Calculated properties

- baddeleyite (ZrO2), N at an interstitial site, charge 0, spin 1/2, about C1 symmetry, nucleus: Zr with 7 O at 2.08 to 2.32 Å and 1 N at 2.22 Å, 2.22 Å from the atom with the most spin: r2SCAN on HSE06 geometries (remark: this charge is never the stable one; the isotropic part is numerically unsure by about 3 MHz; the isotropic part lacks core polarization; in a test radical the isotropic part was over 25% off the all-electron value) isotropic ⁹¹Zr HFCC 6.87 MHz
- monoclinic Ga2O3, Pt at an interstitial site, chemical potentials referenced to the elemental phases: rev-vdW-DF2 with HSE06 band edges (remark: a lower state may be missing; not checked against measurements) defect formation energy at mid-gap 4.25 eV, preferred defect charge q with the electron chemical potential at mid-gap 2 e
- an isolated pair of neutral Li and Ca atoms, lowest electronic state found, classical scattering by the repulsive part of the potential, Li striking Ca at rest, by laboratory energy: scalar-relativistic r2SCAN (remark: not checked against measurements) S_n at 117 eV 51.0 eV Å², S_n at 352 eV 67.6 eV Å², S_n at 1173 eV 85.1 eV Å², S_n at 3519 eV 85.1 eV Å²
- gas-phase DEA reaction GaHI + e⁻ → GaH⁻ + I: r2SCAN-D4//ωB97X-D3(BJ) (remark: not checked against measurements) thermodynamic threshold (T = 0 K) 1.69 eV
- third transition state in the aqueous cleavage of the Si-H bond of Si(GeH3)2(OH)-H (a cluster model of SiGe) by OH⁻, 3 further explicit waters, etchant at 1 mol/L, associative path; at this point: H transfer: ωB97M-V/SMD//B3LYP-D4 IAO partial charge of the central Si 1.16 e, q_IAO(leaving H) -0.45 e
- one La interstitial in carbon-doped oxide (SiCOH) with one in four bridges being CH2, total charge +2, E_F halfway between the band edges, sample mean over cells with the metal at each cell's lowest-energy site: r2SCAN+rVV10 on r2SCAN geometries (remark: not checked against measurements; the glass is a bond-switching model) solution energy with respect to elemental bulk La 0.45 eV, solution energy (atomic La reference) -3.77 eV
- non-crystalline InGaZnO4, Ga atom (bonded to 4 O; 3.76 Å from the defect) at an O vacancy holding one H (charge +1; as H on metal; the missing O was bonded to 2 Ga and 1 Zn; nearest metals Ga at 1.9 Å, Zn at 2.4 Å, Ga at 2.9 Å, Ga at 3.0 Å and In at 3.5 Å): LAK on r2SCAN geometries (remark: such values missed their lab check; a learned potential made the glass) quadrupole interaction constant C_Q of the ⁷¹Ga nucleus 14.1 MHz
- exchange reaction TiF4(g) + SiH2Cl2(g) → TiClF3(g) + SiH2ClF(g): r2SCAN-D4//ωB97X-D3(BJ) (remark: not checked against measurements) enthalpy of activation at 298 K (singlet pathway, from separated reactants) 55.7 kJ/mol
- La2InGe2 (No. 127), r2SCAN-relaxed structure: r2SCAN + Boltzmann transport with a constant mean free path (remark: this method missed its lab check; the mean Hall coefficient's sign depends on the scattering that is assumed; so anisotropic that a polycrystal's value can lie far from the mean) ordinary low-field Hall coefficient R_H for B ∥ a at 295 K (negative for electrons) -1.81 ×10⁻¹⁰ m³/C, low-field ordinary R_H (295 K, H ∥ c) 7.06 ×10⁻¹⁰ m³/C, orientation-averaged normal Hall coefficient at 295 K (low field, negative for n-type conduction) 1.14 ×10⁻¹⁰ m³/C
- gas-phase reaction WCl5(CO) → WCl5 + CO: a collision-limit estimate on PBE0-D3(BJ) (remark: not checked against measurements; spin-orbit coupling is treated only roughly; at the collision or kT/h limit) log₁₀ of the upper-bound high-pressure-limit rate coefficient in s⁻¹ at 400 °C 13.1
- gas-phase ion-pair formation e⁻ + AsH2(SMe) → AsH2⁺ + SMe⁻ + e⁻: B2GP-PLYP-D3(BJ)//ωB97X-D3(BJ) (remark: not checked against measurements) thermodynamic threshold (T = 0 K) 10.04 eV
- As in place of one Si atom 2.7 Å below the Si-terminated hexagonal MoSi2(10-11) surface: BEEF-vdW on rescaled rev-vdW-DF2 geometries (remark: the same calculation in rev-vdW-DF2 missed its lab check on pure metals) ΔE_sub (As from AsH3(g) − 3/2 H2(g), Si to Si(s)) 0.16 eV, E_seg (vs. equivalent site 4.5 Å deep, negative when this site is preferred) -0.12 eV
- the reaction CH3C(N)NCO* → CH3CN* + NCO* on Cu(111): optB88-vdW//rev-vdW-DF2 (remark: not checked against measurements) energy of reaction with all species adsorbed separately -0.15 eV
- N vacancy near the interface of Si3N4 deposited on the polar faces of Al0.25Ga0.75N, a-Si3N4/Al0.25Ga0.75N(000-1) N-face, interface 2, 5.3 Å into the a-Si3N4, site bonded to 3 Si: hybrid DFT (HSE06) (remark: one site in one model) integrated spin density in charge state +3 0.00 Bohr magnetons, d_min(Si–Si) across the vacancy, q = +3 4.91 Å
- amorphous SiO2 with 4.1 OH per nm², tetraisopropoxohafnium adsorbed on a full inhibitor layer of bis(dimethylamino)dimethylsilane (bound by SiMe2(NMe2)2 + H* → SiC4H12N* + C2H7N; 2.1 per nm²), 1.45 nm² cell: transition-state theory on optB88-vdW//r2SCAN+rVV10 (remark: not checked against measurements; one patch of a glass that a learned potential made; the slab has a lower form; with estimated vibrations) Arrhenius E_a for molecular desorption at 250 °C 1.23 eV, log10 of the molecular desorption rate constant in s⁻¹ at 150 °C 7.2, log10 of the molecular desorption rate constant in s⁻¹ at 250 °C 10.0, log10 of the molecular desorption rate constant in s⁻¹ at 350 °C 11.9
- the gas-phase ion-pair formation e⁻ + SiMeF3 → SiF3⁻ + CH3⁺ + e⁻: B2GP-PLYP-D3(BJ)//ωB97X-D3(BJ) (remark: not checked against measurements) thermodynamic threshold (T = 0 K) 11.74 eV
- gas-phase DEA reaction SiFBr + e⁻ → SiBr⁻ + F: ωB97M-V//ωB97X-D3(BJ) (remark: not checked against measurements) thermodynamic threshold (T = 0 K) 5.10 eV
- m-ZrO2(001)/a-SiO2 heterostructure, Si atom (bonded to 4 O at 1.60 to 1.62 Å; 5.8 Å into the amorphous SiO2 from the interface) in a stack: PBEsol ΔSCF on HSE06 geometries (remark: atoms' shifts narrowly missed their lab check; one small model of the interface; the frozen core made Si's shifts 12% too large in test molecules) Si 2p XPS peak shift towards higher binding energy from the average position inside the amorphous SiO2 -0.16 eV, Si 2p binding-energy shift in the initial-state approximation, referenced to the mean line inside the amorphous SiO2 layer -0.16 eV, final-state part of the Si 2p CLS (vs. a-SiO2 interior mean) 0.00 eV
- YRhIn (No. 189), r2SCAN-relaxed structure: HSE06 + Boltzmann transport with a constant mean free path (remark: the same calculation in r2SCAN missed its lab check; so anisotropic that a polycrystal's value can lie far from the mean) ordinary low-field Hall coefficient R_H for B ∥ a at 295 K (negative for electrons) -1.69 ×10⁻¹⁰ m³/C, low-field ordinary R_H (295 K, H ∥ c) -1.80 ×10⁻¹⁰ m³/C, orientation-averaged normal Hall coefficient at 295 K (low field, negative for n-type conduction) -1.72 ×10⁻¹⁰ m³/C
- a-InGaZnO (In:Ga:Zn = 1:3:6), O atom (bonded to 1 Ga and 2 Zn; 2.96 Å from the defect) at interstitial H (charge +1; as a hydroxyl; nearest metals Zn at 2.4 Å, Zn at 2.5 Å, Zn at 2.7 Å, Ga at 2.9 Å and In at 2.9 Å): DFT (r2SCAN) (remark: not checked against measurements; a learned potential made the glass; without the cell's charged background, about 0.2 eV higher per unit of positive charge; with the core hole its sign may differ) initial-state O 1s core-level shift (CLS) from the mean O binding energy in the defect-free film -0.24 eV, defect-induced initial-state shift in the O 1s binding energy of the same atom 0.12 eV
- fluorine-functionalized amorphous HfO2 at a coverage of 6.7 F/nm², inhibitor layer of aniline (bound by aniline → aniline*), 1.19 nm² supercell: optB88-vdW//r2SCAN+rVV10 (remark: r2SCAN+rVV10 missed its lab check on layers' densities and losses; one patch of a glass that a learned potential made; the slab has a lower form) differential adsorption reaction energy per molecule, 0 → 0.8 molecules/nm² (negative = exothermic) -1.51 eV, differential adsorption reaction energy per molecule, 0.8 → 1.7 molecules/nm² (negative = exothermic) -1.62 eV, differential adsorption reaction energy per molecule, 1.7 → 2.5 molecules/nm² (negative = exothermic) -1.59 eV, differential adsorption reaction energy per molecule, 2.5 → 3.3 molecules/nm² (negative = exothermic) -1.13 eV, differential adsorption reaction energy per molecule, 3.3 → 4.2 molecules/nm² (negative = exothermic) -0.60 eV
- Si(001)-(2×1)-H surface with the in-plane lattice strained +1.5% from its unstrained value, reaction BH3(g) + H* → BH2* + H2(g) (exchange with a surface group; the two bonds swap partners) at a surface Si atom, 2.44 nm² surface cell: r2SCAN+rVV10 B-Si internuclear distance across the new bond in the optimized product structure 1.92 Å
- gaseous BF3(NHMe2), name: (dimethylamine)trifluoroboron: B2GP-PLYP-D3(BJ)//ωB97X-D3(BJ) (remark: not checked against measurements) VIE 12.24 eV, adiabatic ionisation energy (cation relaxes to weakly associated fragments) 9.12 eV
- gas-phase dissociative electron attachment e⁻ + InCl(OMe) → In(OMe)⁻ + Cl: CCSD(T)//ωB97X-D3(BJ) (remark: not checked against measurements) thermodynamic threshold (T = 0 K) 1.78 eV